{"formula": "2D SnGeSeTe sheet with the SnS prototype structure, Ge and Te on the upper face and Sn and Se on the lower face", "case": "undisplaced configuration, polar-phase lattice constants", "xc": "r2SCAN meta-GGA", "remark": "not checked against measurements", "E − E_polar [meV per 4-atom cell]": 180.87}
{"formula": "polar orthorhombic (Pca21) Hf0.5Zr0.5O2 with Ba on 6.25% of the cation sites and Ta on 12.5% of the cation sites", "case": "stress-free, one quasi-random Hf13Zr13Ta4Ba2O64 cell, uniform polarization reversal with oxygen crossing the cation planes, through Pbcm", "xc": "r2SCAN+rVV10", "average anion displacement relative to the cations [Å]": 0.656, "effective charge per anion over the polarisation reversal path [e]": -2.07}
{"formula": "β-phase ZrF4(100) with a single added ZrF4 unit", "case": "ligand transfer F* + CCl4 → Cl* + CFCl3, which hands Cl to the added Zr atom (originally bonded to 6 F), A = 1.54 nm² per surface cell", "xc": "RPBE//r2SCAN+rVV10", "remark": "not checked against measurements", "pre-reaction adsorption energy, negative for a bound state [eV]": 0.34, "energy change of reaction, separated reactants to products after desorption [eV]": 0.34, "reaction energy before product desorption, relative to the separated reactants [eV]": 0.70, "energy of the desorbed gaseous product relative to its adsorbed state [eV]": -0.36, "net reaction energy including product desorption, relative to the separated reactants, for the lowest-energy surface form found [eV]": 0.14}
{"formula": "aqueous conversion of [MoO3(HPO4)]²⁻ (tetrahedral, singlet, ligand bound by 1 phosphoryl O, protonated at phosphoryl O) to [MoO3(HPO4)(H2O)]²⁻ (octahedral, singlet, ligand bound by 2 phosphoryl O, protonated at phosphoryl O)", "case": "balanced by liquid water; ligand, in any protonation state: phosphate", "xc": "ωB97M-V/SMD//B3LYP-D4 with no outer waters", "remark": "not checked against measurements", "change in standard Gibbs free energy at 25 °C [kJ mol⁻¹]": 17.8}
{"formula": "baddeleyite (zirconium(IV) oxide)", "case": "Te_O defect, charge +2, on the O site with 3 Zr at 2.05 to 2.16 Å, atom: Te with 3 O at 2.17 to 2.64 Å and 7 Zr at 2.63 to 3.62 Å, part of the defect", "xc": "PBEsol ΔSCF on r2SCAN geometries", "remark": "such values missed their lab check, which had only other elements", "Te 3d core-level binding energy shift relative to substitutional Te on the O site in charge state 0 [eV]": 2.18}
{"formula": "triclinic ordered GeSe0.25S0.75", "sg": "P-1", "case": "Ti_Ge defect, alloy with ordered site occupancy, 2i crystallographic site with 3 adjacent sulfur atoms, 2.44 Å away on average", "xc": "HSE06 hybrid DFT", "remark": "this method missed its lab check on levels", "zero-phonon line (ZPL) for electron capture at q = +1 [eV]": 0.99, "lattice reorganization energy λ (e⁻ capture, initial q = +1) [eV]": 0.22, "mean phonon energy ħω for electron capture at q = +1 [meV]": 34, "lower-bound Huang-Rhys factor for capture of an electron by the defect with charge +1": 6.4, "classical NMP barrier (e⁻ capture, initial charge state +1) [eV]": 0.70, "luminescence peak if a centre of charge +1 captures an electron radiatively [eV]": 0.78}
{"formula": "AlF2I* → AlF2* + I* on D0₂₃-ZrAl3(110), Al-terminated", "xc": "RPBE//rev-vdW-DF2", "ETS − EIS, with the adsorbed reactant as initial state [eV]": 0.06, "apparent activation barrier, referenced to the gas-phase reactant [eV]": -1.66}
{"formula": "solid V(C13H19)2 (C13H19 has SMILES C=C(C)[CH-]C1=CCC2CC1C2(C)C)", "case": "molecular crystal, space group P212121, 8 formula units per primitive cell", "xc": "r2SCAN-D4//rev-vdW-DF2", "remark": "the same calculation in rev-vdW-DF2 missed its lab check on differences between like compounds", "vibrationless sublimation energy Δ_subE at 0 K [kJ mol⁻¹]": 116.4, "enthalpy of sublimation at 298 K, estimated as the static sublimation energy minus 2RT [kJ mol⁻¹]": 111.4, "D4 dispersion contribution to the static sublimation energy [kJ mol⁻¹]": 89.3}
{"formula": "clean Ge(111)-2×2 with adatoms", "case": "reaction Al(CH3)3(g) → Al(CH3)2* + CH3* (dissociative adsorption; Al(CH3)2 goes to the Ge rest atom and CH3 to the Ge adatom) at an adatom and the nearest rest atom (bare Ge and bare Ge), 1.66 nm² cell", "xc": "rev-vdW-DF2//r2SCAN+rVV10", "remark": "r2SCAN+rVV10 missed its lab check on barriers", "activation energy with respect to the adsorbed reactant [eV]": 0.42, "ETS relative to separated reactants [eV]": -0.38, "activation energy for the back reaction [eV]": 0.52}
{"formula": "MFM capacitor at V = 0 (film: Pca21 HfO2 (001), both electrodes: TiN (111) with Ti termination)", "case": "8 cation planes thick, rock-salt TiN strained to fit the film, abrupt single-domain model, polarization counted from cubic fluorite, with 1 O removed for each outermost cation at its top interface, polarized toward the top interface", "xc": "PBEsol on r2SCAN+rVV10 geometries", "remark": "not checked against measurements; electrons in the film probably pin an interface's barrier", "Φn(top interface) − Φn(stoichiometric top interface) [eV]": -0.78}
{"formula": "an extra Ti atom in hydrogenated amorphous silicon carbonitride (SiCN:H) with 39% H", "case": "charge +1, mean over cells", "xc": "HSE06 on r2SCAN geometries", "remark": "not checked against measurements; the glass is a bond-switching model; an electronic state is unsure; a lower path may be missing; a saddle is unconfirmed", "barrier for 10 Å migration out of its deepest site [eV]": 3.47}
{"formula": "In-Zn-O in the amorphous phase (In:Zn at. ratio 1:5)", "case": "O atom (neighbours Zn at 1.91 Å (which has 4 O), Zn at 1.92 Å (4 O), Zn at 1.95 Å (4 O), Zn at 2.49 Å (5 O); 2.72 Å from the defect) at interstitial H (charge -1; as H on metal; nearest metals Zn at 1.6 Å, Zn at 1.9 Å, Zn at 2.1 Å, Zn at 3.0 Å and Zn at 3.1 Å)", "xc": "r2SCAN meta-GGA", "remark": "not checked against measurements; a learned potential made the glass; usually not the lowest form at this charge; without the cell's charged background, about 0.2 eV higher per unit of positive charge; with the core hole its sign may differ", "initial-state chemical shift of the O 1s binding energy from its mean in the defect-free film [eV]": -0.61, "O 1s binding energy shift in the initial-state approximation, relative to the same atom without the defect [eV]": -0.89}
{"formula": "bare (10-10) surface of GaN", "case": "ordered monolayer of the carboxylic acid C5H10O2 (R-COOH → RCOO* + H*, R = butyl, H* on a surface anion), 2-molecule cell, 2.43 molecules/nm²", "xc": "r2SCAN+rVV10 on rev-vdW-DF2 geometries", "remark": "not checked against measurements", "reaction energy per molecule relative to the uncoated surface and gas-phase molecules (negative = favorable) [eV]": -4.04}
{"formula": "(CH3)2NNH2(ads) → N(CH3)2(ads) + NH2(ads) on I-covered Mo(110), initial I coverage 5.3 atoms nm⁻²", "case": "lateral cell area: 1.12 nm²", "xc": "RPBE//rev-vdW-DF2", "remark": "the barrier may be too high, as the path starts above the reactants' lowest state; the layer rearranges into a higher form than its reference, and a lower one may exist", "ΔΔE_TS (covered − clean, each vs. gas phase) [eV]": 1.76}
{"formula": "h-boron nitride", "sg": "P63/mmc", "case": "(N_B–Mg_B) defect complex, at the measured lattice, charge 0, spin 1/2, about C1 symmetry, nucleus: B with 3 N at 1.44 to 1.47 Å, 2.46 Å from the atom with the most spin", "xc": "r2SCAN on HSE06 geometries", "CQ(¹¹B) [MHz]": 3.36, "net spin within the atom's Voronoi cell [electrons]": 0.045}
{"formula": "uncovered (111) face of iridium", "case": "surface Ir atom (bonded to 9 Ir, and to Hf of the adsorbate; 0.1 Å above the adsorbate-free surface's top heavy atom; one of 2 alike) beside intact adsorbed HfCp(NMe2)3, coverage 0.98 × 10¹⁴ cm⁻²", "xc": "r2SCAN ΔSCF on r2SCAN+rVV10 geometries", "remark": "its lab check passed, but had no case like this; partly dissociated, with a bond stretched by over 18%", "BE(Ir 4f7/2) relative to the Fermi edge with single-line experimental calibration [eV]": 60.29, "XPS chemical shift of Ir 4f7/2 from the substrate component [eV]": -0.52, "Ir 4f7/2 XPS shift due to initial-state effects, measured from the substrate's own peak [eV]": -0.64, "Ir 4f7/2 XPS shift due to final-state effects, measured from the substrate's own peak [eV]": 0.12}
{"formula": "N substituting for O together with added F near the amorphous SiO2/amorphous InGaZnO4 interface (structural model 2)", "case": "z = 1.5 Å into amorphous InGaZnO4, with z = 0 at interface 1", "xc": "HSE06 hybrid DFT", "remark": "one site in one model; not checked against measurements", "binding energy of F relative to a free F atom (positive if bound), charge state -1 before and after binding [eV]": 4.03, "binding energy Eb referenced to an isolated F atom, positive for a bound state, for the Fermi level at the conduction band minimum of amorphous InGaZnO4 [eV]": 3.88}
{"formula": "bare TiN(100)", "case": "C atom (in C9H21O3Ti; bonded to 3 H and C; one of 6 alike) of the adsorbed product of the step Ti(OiPr)4 → Ti(OiPr)3* + OiPr*, coverage 0.86 per nm²", "xc": "PBEsol ΔSCF on r2SCAN+rVV10 geometries", "remark": "not checked against measurements; not fully relaxed in its magnetic state; the product may have lower forms; the hole is probably overscreened in this small cell", "core-level C 1s binding-energy shift (relative to C bonded to 3 H and C in gaseous Ti(OiPr)4, after adding the adsorbate-free surface's work function) [eV]": -1.22}
{"formula": "α-quartz SiO2(0001) with 9.7 F per nm²", "case": "etch step (*O)SiF3 + HF(g) + NH3(g) → *OH + NH3(g) + SiF4(g) (HF breaking the last Si-O back bond, with NH3 as the proton's relay; once the site has reacted with 1 HF), 1.44 nm² cell", "xc": "r2SCAN+rVV10", "remark": "one edge is a state of the slab's back", "pre-reaction highest occupied energy level of the slab with respect to vacuum [eV]": -9.24, "slab conduction band minimum (CBM) including surface states, relative to vacuum, before reaction [eV]": -2.68, "E_HOMO − E_vac of the slab (after the step, any gaseous product desorbed) [eV]": -9.00, "vacuum-referenced energy of the slab's lowest unoccupied state after reaction and desorption of any volatile product [eV]": -2.52}
{"formula": "Ta-site Ru in amorphous Ta50N32O18", "case": "average over sites", "xc": "r2SCAN meta-GGA", "remark": "not checked against measurements; a learned potential made the glass; the electronic state varies in some hops; some hops differ from the host atom's; sites were chosen for an easy hop of the host's atom", "excess activation energy of vacancy-mediated hopping over Ta's own (hop barrier difference less vacancy binding) [eV]": 0.80}
{"formula": "tetragonal (P42/nmc) HfO2 with Sc on 12.5% of the cation sites and W on 6.25% of the cation sites", "case": "stress-free, one quasi-random Hf26Sc4W2O64 cell", "xc": "r2SCAN+rVV10", "remark": "the tetragonal cell is distorted, and is tetragonal only on average; the atoms moved further after the cell was relaxed, which leaves some stress", "Z*(Sc), mean [e]": 4.02, "Z*(Hf), mean [e]": 5.29, "Z*(W), mean [e]": 6.63, "Z*(O), mean [e]": -2.61}
{"formula": "the gas-phase reaction WF6 + Si(NH2)(OSiH3)3 → W(NH2)F5 + SiF(OSiH3)3", "case": "second reactant: a molecular model of an amino group on oxide; surface modeled: silicon oxynitride", "xc": "ωB97M-V//ωB97X-D3(BJ)", "remark": "not checked against measurements; DFT didn't confirm the whole path", "ΔHTS (298 K, singlet, step 1 of 2, vs. separated reactants) [kJ mol⁻¹]": 27.8}
{"formula": "uncovered InAs(110)", "case": "band of the antisymmetric N-C stretch of CH3 bonded to N (one mode per cell) at the reacting site after the step SiMe3(NMe2) → SiMe3* + NMe2*, A_cell = 1.6 nm²", "xc": "DFT (PBEsol)", "remark": "not checked against measurements; the product may have lower forms; rough, from few k-points", "integrated IR absorption intensity per cell, summed over both in-plane polarisations [km/mol]": 160}
{"formula": "the reaction Rh(Me-amd)(CO)2* → Rh(Me-amd)(CO)* + CO* on Rh(111) precovered with 7.6 CO per nm²", "case": "1.57 nm² cell, Me-amd: N,N'-dimethylacetamidinate", "xc": "RPBE//rev-vdW-DF2", "remark": "any barrier to entering the layer is left out; the top lies below the separated reactants or products", "apparent activation barrier, referenced to the gas-phase reactant [eV]": 1.14}
{"formula": "the gas-phase abstraction Zn(C2H5)2 + CH3 → Zn(C2H4)(C2H5) + CH4", "xc": "PBE0-D3(BJ)//ωB97X-D3(BJ)", "enthalpy of reaction at 298 K [kJ mol⁻¹]": -51.5}
{"formula": "4H-SiC", "sg": "P63mc", "case": "Sc on Si's site next to vanadium (V, which isn't a vacancy) on Si's site, 4H polytype, charge -1, spin 1/2, on the quasi-cubic site of Si and the quasi-cubic site of Si, about C1 symmetry, nucleus: Si with 4 C at 1.82 to 1.89 Å, 3.14 Å from the atom with the most spin", "xc": "DD-PBE0 on HSE06 geometries", "net spin within the atom's Voronoi cell [electrons]": 0.010}
{"formula": "dissociation of Mo(NH)I* into MoI* and NH* on Mo/N-terminated β-Mo2N(001)", "xc": "optB88-vdW//rev-vdW-DF2", "remark": "this method puts whole depositions too far uphill; the program warned about an electronic state", "energy change of the surface reaction, each species adsorbed on its own [eV]": 0.49}
{"formula": "m-HfO2(001) between two Ti3AlC(001) contacts", "case": "O atom (bonded to 2 Hf at 1.92 to 2.12 Å and 1 Mg at 1.95 Å; bonded to the added Mg; 3.4 Å into the monoclinic HfO2(001) from the electrode's outer plane) at Mg on Hf's site (2.9 Å into the monoclinic HfO2(001) from the electrode's outer plane) in a stack", "xc": "r2SCAN meta-GGA", "remark": "one small model of the interface; the stack's own moments are left out", "ground-state Bader charge of O [e]": -1.38, "electron gain on the core-hole atom in bands within about 1 eV of the Fermi level": 0.00}
{"formula": "gaseous TaCl5(OH2)", "case": "name: aquapentachlorotantalum", "xc": "binary-encounter-Bethe (BEB) theory on G0W0 levels//ωB97X-D3(BJ)", "remark": "not checked against measurements", "peak total electron-impact ionisation cross-section [Å²]": 24.1, "energy of the electron-impact ionisation cross-section maximum [eV]": 70}
{"formula": "uncovered (111) face of copper", "case": "band of the antisymmetric Ru-O stretch of O bonded to three Cu and Ru (mixed with the symmetric Cu-O stretch of O bonded to three Cu; antisymmetric Cu-O stretch of O bonded to three Cu and Ru; one mode per cell) at the reacting site after the step RuO4 → RuO3* + O*, A_cell = 0.9 nm²", "xc": "rev-vdW-DF2", "remark": "such values missed their lab check in r2SCAN+rVV10; the product may have lower forms", "harmonic frequency [cm-1]": 516}
{"formula": "In4AsP3", "sg": "P-43m", "case": "interstitial Ni, an ordered alloy", "xc": "G0W0 from r2SCAN + r2SCAN+rVV10 relaxation energies", "remark": "a lower state may be missing; less sure for a partly filled d or f shell; not converged with the cell's size; not checked against measurements", "(+1/0) thermodynamic transition level above the valence band edge [eV]": 0.71}
{"formula": "monoclinic HfO2", "sg": "P21/c", "case": "W on Hf's site next to a vacancy of O, charge +2, spin 1, on the O site with 3 Hf at a mean 2.08 Å, about C1 symmetry, nucleus: O with 1 W at 2.02 Å and 3 Hf at 2.17 to 2.39 Å, 2.02 Å from the atom with the most spin", "xc": "r2SCAN on HSE06 geometries", "¹⁷O CQ [MHz]": -2.30, "net spin within the atom's Voronoi cell [electrons]": 0.095}